First-principles data

| Formula | Space group | Case | Method | Remark | Result |
|---|---|---|---|---|---|
| zinc blende GaP | F-43m, No. 216 | pair made of a substitutional Cd impurity at the Ga site and a substitutional O impurity at the P site, charge -1, spin 1/2, about C3v symmetry, nucleus: Ga with 4 P at 2.36 to 2.37 Å, 3.99 Å from the atom with the most spin, mean of 3 alike | PBEsol on HSE06 geometries | this charge is never the stable one; probably depends on the cell's size; rough, as it's sensitive to the k-mesh; the isotropic part lacks core polarization | isotropic hf interaction constant a of ⁶⁹Ga 26.2 MHz; dipolar hyperfine coupling T(⁶⁹Ga) (A∥ = A_iso + 2T) 1.26 MHz |
| a 4-atom Fe cluster on monolayer h-BN | - | lowest form found, unreacted with the surface | GGA-PBEsol | the same calculation in r2SCAN+rVV10 missed its lab check | binding energy per atom relative to isolated adatoms (positive = bound) 2.13 eV; E_detach (one atom to an isolated adatom) 2.66 eV; per-atom energy with the bulk metal as zero 2.96 eV; energy released per atom on forming the adsorbed cluster from free gas-phase atoms (positive if exothermic) 2.70 eV; binding energy relative to separate adsorbed clusters of 2 and 2 atoms (positive if bound) 3.26 eV |